Simulation summary

With r²SCAN, we obtain for the molybdenum manganese silicide Mo2Mn3Si (space group #166) a cell volume per atom of 13 Å3/atom.
With HSEsol, we obtain for the lanthanum rhodium germanide La2Rh3Ge (space group #166) (remark: without LO-TO splitting) an ω_max(Γ) of 262 cm^-1.
Calculations on CdAg2GeSe2S2 (space group #1) with MACE-MPA-0 (machine-learned potential) yield a bulk elastic modulus of 46 GPa.
Calculations on the magnesium silver indium selenide Mg2AgInSe4 (space group #121) (at 2 gigapascals) with r²SCAN yield a static relative permittivity of 8.